First-principles data

formula & method & remark & result \\
\hline
CH$_2$CHCH$_2$O/Co(0001) & rev-vdW-DF2 & - & shortest C–Co bond length between adsorbate and surface 2.02 Å; shortest O–Co bond length between adsorbate and surface 1.96 Å; longest intra-adsorbate C-H bond length 1.13 Å; longest C-C bond length in the adsorbate 1.52 Å; d(C–O) in the adsorbate 1.46 Å \\
cyclo-C(CH$_2$CH$_3$)CH$_2$CH$_2$CH$_2$CH$_2$ adsorbed on the Al/Co-terminated CoAl(110) surface & rev-vdW-DF2 & some starts fell apart, so it may be short-lived & shortest C–Co bond length between adsorbate and surface 2.11 Å; longest C-C bond length in the adsorbate 1.56 Å \\
CH$_2$CN* on Co/Si-terminated CoSi(100) & rev-vdW-DF2 & - & shortest C–Co bond length between adsorbate and surface 2.15 Å; shortest N–Co bond length between adsorbate and surface 1.95 Å; d(C–H) in the adsorbate 1.10 Å; intramolecular C–C bond length of the adsorbed species 1.41 Å; d(C–N) in the adsorbate 1.18 Å \\
CH3C adsorbed on Si-terminated CoSi2(111) & rev-vdW-DF2 & - & shortest C–Co bond length between adsorbate and surface 1.79 Å; shortest C–Si bond length between adsorbate and surface 1.85 Å; intramolecular C–C bond length of the adsorbed species 1.47 Å; longest intra-adsorbate C-H bond length 1.11 Å \\